{"compound": "tetragonal Sr4Mg3Al", "space_group": "No. 123", "method": "r2SCAN", "unscreened Drude ħω_p [eV]": 3.96, "smallest eigenvalue of the unscreened plasma frequency tensor [eV]": 3.59, "energy of the lowest plasmon mode [eV]": 9.54, "plasmonic figure of merit −ε′/ε″ at 633 nm": 0.38, "solar absorptance of an opaque sample [%]": 35, "luminous transmittance of a 10 nm thick film [%]": 37}
{"compound": "LaIr2Al3", "space_group": "C2/m", "method": "r2SCAN", "unscreened Drude ħω_p [eV]": 3.46, "smallest eigenvalue of the unscreened plasma frequency tensor [eV]": 2.02, "energy of the lowest plasmon mode [eV]": 15.41, "plasmonic figure of merit −ε′/ε″ at 633 nm": 0.31, "solar absorptance of an opaque sample [%]": 38, "luminous transmittance of a 10 nm thick film [%]": 30}
{"compound": "BaCaPd4Sn2", "space_group": "P-6m2", "method": "r2SCAN", "unscreened Drude ħω_p [eV]": 5.23, "smallest eigenvalue of the unscreened plasma frequency tensor [eV]": 1.79, "energy of the lowest plasmon mode [eV]": 10.74, "plasmonic figure of merit −ε′/ε″ at 633 nm": 0.49, "solar absorptance of an opaque sample [%]": 38, "luminous transmittance of a 10 nm thick film [%]": 52}
{"compound": "Ca2AgAu3Zn4", "space_group": "P-4m2", "method": "r2SCAN", "unscreened Drude ħω_p [eV]": 5.29, "smallest eigenvalue of the unscreened plasma frequency tensor [eV]": 4.25, "energy of the lowest plasmon mode [eV]": 8.31, "plasmonic figure of merit −ε′/ε″ at 633 nm": 1.7, "solar absorptance of an opaque sample [%]": 22, "luminous transmittance of a 10 nm thick film [%]": 34}
{"compound": "LaZnGaAl2", "space_group": "I-4m2", "method": "r2SCAN", "unscreened Drude ħω_p [eV]": 3.63, "smallest eigenvalue of the unscreened plasma frequency tensor [eV]": 2.70, "energy of the lowest plasmon mode [eV]": 13.30, "solar absorptance of an opaque sample [%]": 37, "luminous transmittance of a 10 nm thick film [%]": 16, "hyperbolic spectral bandwidth Δ(ħω) [eV]": 0.00}
{"compound": "orthorhombic Zr3Cu2Zn9", "space_group": "No. 71", "method": "r2SCAN", "unscreened Drude ħω_p [eV]": 3.44, "smallest eigenvalue of the unscreened plasma frequency tensor [eV]": 2.73, "energy of the lowest plasmon mode [eV]": 14.08, "plasmonic figure of merit −ε′/ε″ at 633 nm": 0.14, "solar absorptance of an opaque sample [%]": 42, "luminous transmittance of a 10 nm thick film [%]": 27}
{"compound": "orthorhombic MgRhSi", "space_group": "No. 62", "method": "r2SCAN", "unscreened Drude ħω_p [eV]": 4.41, "smallest eigenvalue of the unscreened plasma frequency tensor [eV]": 3.59, "energy of the lowest plasmon mode [eV]": 18.36, "plasmonic figure of merit −ε′/ε″ at 633 nm": 0.27, "solar absorptance of an opaque sample [%]": 44, "luminous transmittance of a 10 nm thick film [%]": 31}
{"compound": "hexagonal Zr5GaSb3", "space_group": "No. 193", "method": "r2SCAN", "unscreened Drude ħω_p [eV]": 2.28, "smallest eigenvalue of the unscreened plasma frequency tensor [eV]": 2.20, "energy of the lowest plasmon mode [eV]": 17.24, "plasmonic figure of merit −ε′/ε″ at 633 nm": 0.02, "solar absorptance of an opaque sample [%]": 44, "luminous transmittance of a 10 nm thick film [%]": 27}
{"compound": "ScAgGa2", "space_group": "Cmcm", "method": "r2SCAN", "unscreened Drude ħω_p [eV]": 4.31, "smallest eigenvalue of the unscreened plasma frequency tensor [eV]": 3.83, "energy of the lowest plasmon mode [eV]": 13.75, "solar absorptance of an opaque sample [%]": 43, "luminous transmittance of a 10 nm thick film [%]": 22, "hyperbolic spectral bandwidth Δ(ħω) [eV]": 0.00}
{"compound": "orthorhombic Y4Ni3Sn", "space_group": "No. 25", "method": "r2SCAN", "unscreened Drude ħω_p [eV]": 2.88, "smallest eigenvalue of the unscreened plasma frequency tensor [eV]": 1.64, "energy of the lowest plasmon mode [eV]": 13.40, "plasmonic figure of merit −ε′/ε″ at 633 nm": 0.20, "solar absorptance of an opaque sample [%]": 42, "luminous transmittance of a 10 nm thick film [%]": 28}
{"compound": "tetragonal Pd12CuBi3", "space_group": "No. 123", "method": "r2SCAN", "unscreened Drude ħω_p [eV]": 2.14, "smallest eigenvalue of the unscreened plasma frequency tensor [eV]": 1.79, "plasmonic figure of merit −ε′/ε″ at 633 nm": 0.17, "solar absorptance of an opaque sample [%]": 35, "luminous transmittance of a 10 nm thick film [%]": 15, "hyperbolic spectral bandwidth Δ(ħω) [eV]": 0.00}
{"compound": "Pd12InBi3", "space_group": "P4/mmm", "method": "r2SCAN", "unscreened Drude ħω_p [eV]": 3.09, "smallest eigenvalue of the unscreened plasma frequency tensor [eV]": 2.39, "plasmonic figure of merit −ε′/ε″ at 633 nm": 0.18, "solar absorptance of an opaque sample [%]": 37, "luminous transmittance of a 10 nm thick film [%]": 14, "hyperbolic spectral bandwidth Δ(ħω) [eV]": 0.00}
{"compound": "orthorhombic LaY3Pt2", "space_group": "No. 26", "method": "r2SCAN", "unscreened Drude ħω_p [eV]": 2.13, "smallest eigenvalue of the unscreened plasma frequency tensor [eV]": 1.70, "energy of the lowest plasmon mode [eV]": 12.35, "plasmonic figure of merit −ε′/ε″ at 633 nm": 0.14, "solar absorptance of an opaque sample [%]": 46, "luminous transmittance of a 10 nm thick film [%]": 31}
{"compound": "rhombohedral SrAu9Bi2", "space_group": "No. 166", "method": "r2SCAN", "unscreened Drude ħω_p [eV]": 3.81, "energy of the lowest plasmon mode [eV]": 10.92, "plasmonic figure of merit −ε′/ε″ at 633 nm": 0.04, "solar absorptance of an opaque sample [%]": 40, "luminous transmittance of a 10 nm thick film [%]": 22, "hyperbolic spectral bandwidth Δ(ħω) [eV]": 0.00}
{"compound": "tetragonal Rh12Ir3Cu", "space_group": "No. 123", "method": "r2SCAN", "unscreened Drude ħω_p [eV]": 5.67, "smallest eigenvalue of the unscreened plasma frequency tensor [eV]": 4.60, "energy of the lowest plasmon mode [eV]": 9.04, "plasmonic figure of merit −ε′/ε″ at 633 nm": 1.0, "solar absorptance of an opaque sample [%]": 17, "luminous transmittance of a 10 nm thick film [%]": 10}
{"compound": "monoclinic MgAu5", "space_group": "No. 12", "method": "r2SCAN", "unscreened Drude ħω_p [eV]": 7.45, "smallest eigenvalue of the unscreened plasma frequency tensor [eV]": 7.05, "plasmonic figure of merit −ε′/ε″ at 633 nm": 2.1, "solar absorptance of an opaque sample [%]": 22, "luminous transmittance of a 10 nm thick film [%]": 48, "hyperbolic spectral bandwidth Δ(ħω) [eV]": 0.00}